AgPuRbSe₃ (space group Cmcm)
functional: r2SCAN+rVV10
electron band mass: 8.70 mₑ

Cr₂O₁₂S₃ (space group P2₁/c)
functional: r2SCAN+U
electron band mass: 5.50 mₑ

RaAg2GeS4 (space group I-42m)
functional: r2SCAN
electron band mass: 0.23 mₑ

BaSrCd2O2S2 (space group P3m1)
functional: r2SCAN
electron band mass: 0.28 mₑ

C₉H₇N₅ (space group P1̄)
functional: r2SCAN+rVV10
electron band mass: 3.30 mₑ

C₁₂H₁₁N₃O₃ (space group P1̄)
functional: r2SCAN+rVV10
electron band mass: 7.00 mₑ

AlTe₂Tl (space group C2/m)
functional: r2SCAN+rVV10
electron band mass: 0.24 mₑ

Cl₆InMgU (space group P3̄1c)
functional: r2SCAN+U
electron band mass: 4.10 mₑ

CuF₆Zn₂ (space group P4₂/mnm)
functional: r2SCAN
electron band mass: 32.00 mₑ

Cl₆Cs₂FePb (space group Immm)
functional: r2SCAN+U+rVV10
electron band mass: 2.60 mₑ

Bi₁₄MoO₂₄ (space group P1)
functional: r2SCAN
electron band mass: 1.30 mₑ

Cr2O5 (space group P212121)
functional: r2SCAN+U
electron band mass: 6.20 mₑ